DFT results

- LiZn<sub>2</sub>GaO<sub>4</sub> (Pc): r²SCAN signed distance to the hull of all other phases (positive above) 2 meV atom⁻¹
- Li<sub>2</sub>BaO<sub>2</sub> (I4/mcm): r²SCAN signed distance to the hull of all other phases (positive above) 81 meV atom⁻¹
- Na<sub>2</sub>PbF<sub>6</sub> (R-3): r²SCAN+rVV10 signed distance to the hull of all other phases (positive above) 70 meV atom⁻¹
- KMg<sub>2</sub>InCl<sub>6</sub> (P4/mmm): r²SCAN+rVV10 signed distance to the hull of all other phases (positive above) 25 meV atom⁻¹
- SrBaP2O7 (Cmc2_1, #36): r²SCAN+rVV10 signed distance to the hull of all other phases (positive above) 27 meV atom⁻¹
- Sc<sub>2</sub>HfO<sub>4</sub>I<sub>2</sub> (P-3m1): r²SCAN+D4 signed distance to the hull of all other phases (positive above) 101 meV atom⁻¹
- Ba<sub>2</sub>Ca<sub>2</sub>SnSbF (Cmcm): r²SCAN signed distance to the hull of all other phases (positive above) 4 meV atom⁻¹
- ZrNiSi (F-43m): r²SCAN signed distance to the hull of all other phases (positive above) 60 meV atom⁻¹
- La<sub>2</sub>O<sub>2</sub>(SO<sub>4</sub>) (C2/c): r²SCAN signed distance to the hull of all other phases (positive above) -121 meV atom⁻¹
- NaYF<sub>4</sub> (P4/nbm): r²SCAN signed distance to the hull of all other phases (positive above) 17 meV atom⁻¹
- KAuH<sub>2</sub> (R-3m): r²SCAN signed distance to the hull of all other phases (positive above) 15 meV atom⁻¹
- CsTl<sub>3</sub>Cl<sub>4</sub> (I4mm): r²SCAN+rVV10 signed distance to the hull of all other phases (positive above) 20 meV atom⁻¹
- TlBiCl<sub>6</sub> (C2/m): vdW-DF3-opt2 signed distance to the hull of all other phases (positive above) 39 meV atom⁻¹
- RbSnTeCl (Pmn2<sub>1</sub>): HSE signed distance to the hull of all other phases (positive above) 43 meV atom⁻¹
- AlSi<sub>38</sub>BC<sub>38</sub>N<sub>2</sub> (Pm): r²SCAN signed distance to the hull of all other phases (positive above) 33 meV atom⁻¹
- BaMgAg<sub>2</sub> (Cmcm): r²SCAN signed distance to the hull of all other phases (positive above) 7 meV atom⁻¹, DOS at E<sub>F</sub> 0.42 per eV per atom
- ThOsIrSiP (P4/nmm): r²SCAN signed distance to the hull of all other phases (positive above) 34 meV atom⁻¹, DOS at E<sub>F</sub> 0.46 per eV per atom
- Li<sub>3</sub>TcO<sub>5</sub> (P-1): r²SCAN+rVV10 signed distance to the hull of all other phases (positive above) 35 meV atom⁻¹
- CuSe (F-43m): r²SCAN signed distance to the hull of all other phases (positive above) 15 meV atom⁻¹, DOS at E<sub>F</sub> 0.81 per eV per atom
- Ni<sub>2</sub>RuZnGa<sub>2</sub> (Amm2): r²SCAN signed distance to the hull of all other phases (positive above) 10 meV atom⁻¹, DOS at E<sub>F</sub> 0.28 per eV per atom
- Al<sub>4</sub>GeO<sub>2</sub>(AsO<sub>4</sub>)<sub>4</sub> (P1): r²SCAN signed distance to the hull of all other phases (positive above) 23 meV atom⁻¹
- SrCaSiS4 (Pnma): r²SCAN signed distance to the hull of all other phases (positive above) 3 meV atom⁻¹
- YRu (Pm-3m): GGA-PBE signed distance to the hull of all other phases (positive above) 53 meV atom⁻¹
- YZr<sub>4</sub>Si<sub>3</sub> (Cmcm): r²SCAN signed distance to the hull of all other phases (positive above) 44 meV atom⁻¹, DOS at E<sub>F</sub> 0.42 per eV per atom